Computed values

## rock-salt SnP (Fm-3m), (001) surface, 16.8 Å film
revPBE results
calculated band gap Eg: 0.0 eV

## HfSnS4 (Imma)
PBE0@PBE results
calculated band gap Eg: 1.8 eV